Crystal  Symmetry  Theory  r2SCAN square-wire resistivity ρ (w = 8 nm, T = 300 K) [micro-ohm cm]
Y3SnC  Pm-3m  DFT-r2SCAN  68.9
LaPtP  P6_3/mmc  DFT-r2SCAN  56.2
MgZrGa2  P4/mmm  DFT-r2SCAN  26.0
MgRh3Al2  P-3m1  DFT-r2SCAN  18.6
Ti5Si3O  P63/mcm  DFT-r2SCAN  35.1
BaIr2P2  I4/mmm  DFT-r2SCAN  52.0
Ni3ZnInS2  R-3m  DFT-r2SCAN  32.5
Rb2Au2Cd  Immm  DFT-r2SCAN  21.0